DFT results

HfO2–La2O3–TiO2 glass (66.3 mol% HfO2, 12.4 mol% La2O3, 21.3 mol% TiO2) by r2SCAN with HSE06's shift (remark: a learned potential made the glass) → computed Tauc gap energy ET 4.58 eV, RI at 633 nm 2.111
amorphous Ta68Nb24La8 oxide by r2SCAN with HSE06's shift (remark: a learned potential made the glass) → computed Tauc gap energy ET 4.41 eV, RI at 633 nm 2.129